Computed values

ordered Mg0.5Zn0.5O (R3m), -1.6% (0001) biaxial strain | rigid-ion Morse (force field) | total energy per atom referenced to zero strain 4.557 meV/atom | direction-averaged in-plane stress σip (positive for tension) -3.901 GPa